First-principles data

DFT-HSE06 predicts that C18H36Cl4N8O6Pt [P-1] has a calculated band gap of 3.3 eV.
r2SCAN+rVV10 gives NbH10C4OS2Cl3 [P1] a distance to the next valence band of 0.51 eV.
DFT-r2SCAN predicts that CuErPbSe3 [Pnma] has an electrons per atom (filled shells, Pb 6s) of 2.0, a band centre from the valence band top (filled shells, Pb 6s) of -7.83 eV, an electrons per atom (filled shells, Pb 6p) of 1.5, an electrons per atom (filled shells, Er 5d) of 1.9, an electrons per atom (filled shells, Cu 3d) of 9.7 and a band centre from the valence band top (filled shells, Cu 3d) of -1.93 eV.
r2SCAN+rVV10 gives InLiKAs2 [C2/m] an electron density of states mass of 0.22 m_e, an effective density of conduction states at 300 K of 2.6e+18 per cm³, a distance to the next conduction band of 0.72 eV, a hole mass of 0.28 m_e, a hole density of states mass of 0.82 m_e and an effective density of valence states at 300 K of 1.9e+19 per cm³.
r2SCAN+U gives NaFeMo2O8 [C2/c] an electron density of states mass of 8.3 m_e, an effective density of conduction states at 300 K of 6e+20 per cm³, a distance to the next conduction band of its spin of 0.00 eV, a hole mass of 13 m_e, a hole density of states mass of 8.1 m_e and an effective density of valence states at 300 K of 5.7e+20 per cm³.
DFT-r2SCAN predicts that In5Ni2Zr4 [P2/m] has a nearest neighbours (Ni–Ni) of 2.49 Å, a nearest neighbours (Zr–Ni) of 2.64 Å, a nearest neighbours (Ni–In) of 2.78 Å and a nearest neighbours (In–In) of 2.96 Å.
r2SCAN+U predicts that Pu3ScBa4O12 [C2/m] has a calculated band gap with spin-orbit coupling of 0.99 eV.
r2SCAN+rVV10 predicts that C8H20N2NiO6 [P21/c] has a mean Bader basin volume (N) of 12.5 Å³, a mean Bader basin volume (H) of 5.2 Å³, a mean Bader basin volume (Ni) of 9.1 Å³, a mean Bader basin volume (C) of 7.6 Å³ and a mean Bader basin volume (O) of 15.6 Å³.
r2SCAN + spin-orbit coupling gives ordered Cd0.125Zn0.875Se [F-43m] a valence split off energy of 0.37 eV, a valence spin splitting of 0.00 meV and a conduction spin splitting of 0.00 meV.
r2SCAN+U gives CrLaGeO5 [Pbam] a hole mass (along a) of 3.5 m_e and a hole mass (along b) of 4.0 m_e.
DFT-r2SCAN predicts that Ni2Sc3Ge3 [Cmcm] has a mean Bader basin volume (Sc) of 11.4 Å³, a mean Bader basin volume (Ni) of 16.3 Å³ and a mean Bader basin volume (Ge) of 21.5 Å³.
DFT-r2SCAN predicts that GaNb4C2S [P-6m2] has a field gradient Vzz (Ga) of -14.0 ×10²¹ V/m², a field gradient's asymmetry (Ga) of 0.00, a quadrupole coupling size (Ga) of 57.8 MHz, a highest NQR line (Ga) of 28.9 MHz, a field gradient Vzz (C) of 0.31 ×10²¹ V/m² and a field gradient's asymmetry (C) of 0.00.